Computed values

1. GaAlB2As3P (Pm): PET-OMat-S (machine-learned potential) V/N 18.0 Å^3/atom
2. half-Heusler PtTiGe, +2% [111] uniaxial strain: DFT-r2SCAN V/N 17.7 Å^3/atom
3. ZnAuSc2Si2 (P-6m2, #187): DFT-r2SCAN V/N 17.4 Å^3/atom
4. Ag3AuLa2 (Pmm2, #25), pressure: 4 GPa: OFR2 V/N 22.3 Å^3/atom